Calculated properties

Compound  Symmetry  Case  Theory  Remark  Result
clean Mo(110)  -  gain peak (mostly the C-H stretch of CH3 bonded to C; the lower in wavenumber of 2 such) in the infrared difference spectrum (after less before, reacting groups only, field normal to the surface, 20 cm-1 line width) of the step SiH3(NiPr2) → SiH3* + NiPr2*, 1.1 nm² cell  r2SCAN+rVV10  not checked against measurements; the product may have lower forms  gain in integrated IR intensity per cell, taken as that of one line of matching height 4.2 km/mol
free-standing Hf0.5Zr0.5O2 slab (parent phase: polar orthorhombic Pca21, orientation: (101), cation layers: 8)  -  polar axis c, Hf and Zr in alternate planes, with 1 × (F⁻ added on the positive face and H⁺ added on the negative face) per 37 Å² cell  r2SCAN+rVV10  not checked against measurements; the bare film is only metastable  ΔE_rxn per pair of charges added to the faces (clean-slab reference, HF consumed, exothermic if negative) -3.878 eV
amorphous In-Ga-O with In:Ga = 1:5  -  O atom (bonded to 3 Ga; 3.28 Å from the defect) at an O vacancy (charge 0; the missing O was bonded to 1 In and 2 Ga; nearest metals In at 1.8 Å, Ga at 1.8 Å, Ga at 3.0 Å, Ga at 3.1 Å and Ga at 3.5 Å)  LAK on r2SCAN geometries  such values missed their lab check; a learned potential made the glass  ¹⁷O QCC (C_Q) 5.13 MHz
near-interface V_Si decorated with H at the Si4O5N2–Si(001) interface  -  3.4 Å into the Si from interface 1  HISS  one site in one model; a nearby site is lower; a lower state of another sort isn't counted; a broken-symmetry spin state; not checked against measurements  passivation reaction energy ΔEr (products minus reactants, H2 molecules as the atom reservoir, EF at mid-gap of Si) -1.10 eV
Si-rich a-SiN:H with 13 at.% H (Si52N56H16 model)  -  reaction Si-H + NH3 → Si-NH2 + H2 of one molecule with one Si-H bond, at one 1.49 Å bond picked as typical, with the attacked Si bonded to 1 H, 2 N and 1 Si, and the leaving H to 1 Si, before the molecule comes  r2SCAN+rVV10  the glass is a bond-switching model  attacked-Si Bader charge 2.26 e; Bader effective charge of the departing H atom -0.66 e
Co(CO)3(NO) on the Si-terminated (111) surface of CoSi2 precovered with 8.1 H/nm²  -  1.12 nm² cell  optB88-vdW//rev-vdW-DF2  the same calculation in rev-vdW-DF2 missed its lab check on clean surfaces; the layer rearranges into a lower form than its reference  adsorption energy (negative values indicate binding) -0.55 eV; E_ads − E_ads(clean surface), positive if weaker -0.03 eV
4H-SiC  P63mc  S on C's site next to interstitial N, in its lowest form at each charge  r2SCAN  not checked against measurements  (1+/1-) charge transition level above the VBM 2.40 eV; pressure coefficient of ε(+1/-1) − EV 5 meV/GPa; pressure coefficient of EC − ε(+1/-1) -2 meV/GPa
Ru(0001) with one Ru atom 4.2 Å below the surface replaced by Ir  -  -  RPBE on rescaled rev-vdW-DF2 geometries  the same calculation in rev-vdW-DF2 missed its lab check on pure metals  substitutional formation energy E_form (Ir supplied by solid iridium, Ru removed to solid ruthenium) -0.24 eV